Compound & Symmetry & Case & Method & Remark & Result \\
\hline
Cu5O3 & P-3m1 & (0001) surface & DFT (r2SCAN) & - & workfunction 5.23 eV \\
BiPt$_{5}$Y$_{10}$ & #125 & - & BEEF-vdW & the magnetic order is undecided & highest magnetic moment on any atom 0.05 μ_B; saturation magnetisation μ_0M_s 0.02 T; magnitude of the spin polarization at the Fermi level 3 % \\